Calculated properties

Within transition-state theory on HSE06-D3(BJ)//r2SCAN+rVV10, the reaction O-H* + MoOCl4 → O-MoOCl3* + HCl at a full inhibitor layer of butylphosphonic acid (bound by BuPO3H2 + OH* → PC4H10O3* + H2O; 3.4 per nm²) on amorphous SiO2 with 4.1 OH/nm² (at a gas pressure of 10 Pa, in a 1.45 nm² simulation cell) (remark: not checked against measurements; from a constrained structure, not a true saddle; one patch of a glass that a learned potential made; the slab has a lower form; the true top may be higher; with estimated vibrations) is found to have a log10 of the net rate per site in s⁻¹ at 250 °C, ignoring competing reactions of -23.2, a log10 of the net rate per site in s⁻¹ at 400 °C, ignoring competing reactions of -18.3 and a log10 of the net rate per site in s⁻¹ at 550 °C, ignoring competing reactions of -15.1.
The reaction C6H5S* + H2O → PhSH + OH* at a full inhibitor layer of benzenethiol (bound by PhSH + NH2* → C6H5S* + NH3; 3.4 per nm²) on a-Si3N4 surface bearing 4.3 NH2 groups and 4.3 NH groups per nm² (at a gas pressure of 10 Pa, in a 1.16 nm² simulation cell) was studied in transition-state theory on ωB97M-V//r2SCAN+rVV10 (remark: r2SCAN+rVV10 missed its lab check on layers' densities and losses; its edge-sharing tetrahedra may be unusually reactive; one patch of a glass that a learned potential made; the loss may only thin the layer; the slab has a lower form), where its log10 of the net rate per site in s⁻¹ at 150 °C, ignoring competing reactions equals -11.1, its log10 of the net rate per site in s⁻¹ at 250 °C, ignoring competing reactions equals -8.8, its log10 of the net rate per site in s⁻¹ at 350 °C, ignoring competing reactions equals -7.3 and its log10 of the net rate per site in s⁻¹ at 450 °C, ignoring competing reactions equals -6.1.
The reaction HfCl4 → HfCl3* + Cl* at a full inhibitor layer of butylamine (bound by BuNH2 → C4H10N* + ½ H2; 2.5 per nm²) on bare Ru(0001) surface (at a gas pressure of 10 Pa, in a 1.57 nm² simulation cell) was studied in transition-state theory on rev-vdW-DF2//r2SCAN+rVV10 (remark: not checked against measurements; the inhibitors move aside, over an unknown barrier; with estimated vibrations), where its log10 of the net rate per site in s⁻¹ at 150 °C, ignoring competing reactions equals 4.2, its log10 of the net rate per site in s⁻¹ at 250 °C, ignoring competing reactions equals 3.4 and its log10 of the net rate per site in s⁻¹ at 350 °C, ignoring competing reactions equals 0.9.